[TASK] In-on-Hf substitutional defect near the amorphous HfO2/amorphous InGaZn4O7 heterointerface, 2.6 Å into the amorphous HfO2 from interface 1, at a site bonded to 7 O (remark: one site in one model; includes a wider rearrangement of the stack; involves a charge at which the stack's own anions bond to each other; the same calculation in HSE06 missed its lab check): transition level above valence band of amorphous InGaZn4O7 (+1/-1) = 0.49 eV
[TASK] gallium interstitial close to the amorphous Al2O3/amorphous InGaZn4O7 interface, 4.7 Å into the amorphous Al2O3 from interface 1, bonded to 5 O at charge +3, bonded to 1 Al + 2 O at charge +1 (remark: one site in one model; one charge is only metastable; not converged with the cell's size; the same calculation in HSE06 missed its lab check): transition level above valence band of amorphous InGaZn4O7 (+3/+2) = 2.39 eV